Simulation summary

* polar orthorhombic Hf0.5Zr0.5O2 (space group Pca2_1) with 12.5% of the cations replaced by Gd and 6.25% of the anions replaced by F, stress-free, one quasi-random Hf14Zr14Gd4O60F4 cell, lowest unconstrained path found for polarization reversal in 32 formula units: r2SCAN (remark: not checked against measurements; may be too low) switching barrier Eb 44.0 meV per formula unit
* α-cristobalite SiO2(101) with 4.9 single silanols per nm², band of the O-H stretch of OH bonded to Si (one mode per cell) at the reacting site after the step O-HfCl3* + H → O-HfCl2* + HCl (earlier: HfCl4 binds at O-H and loses Cl as HCl), 1.6 nm² cell: rev-vdW-DF2 (remark: not checked against measurements; the product may have lower forms) surface-normal component of the infrared intensity per cell 43 km/mol
* a-Ta2O5 (4.7 OH/nm²), etch step *Ta + *OH + HF(g) → *Ta-F + H2O(g) (HF turning OH into H2O), at a site with one Ta that starts bonded to O at 1.90, O at 1.90, O at 1.90, O at 2.04, O at 2.09 and O at 2.10 Å, 1.27 nm² cell: rev-vdW-DF2//r2SCAN+rVV10 (remark: not checked against measurements; a higher saddle may lie on the way; one patch of a glass that a learned potential made; the saddle covers only a later part of the step; the saddle covers only part of the step; the surface is metastable, as it has a lower form) backward barrier from the surface-bound products 0.29 eV
* product complex of the gas-phase protolysis Ru(MeCp)2 + HCl → Ru(MeCp)Cl + MeCpH, singlet; MeCpH: 1-methylcyclopentadiene: ωB97X-D3(BJ) r(H–C) for the bond made in the reaction 1.09 Å, bond order (Mayer) of the H–C bond formed on going from reactants to products 0.94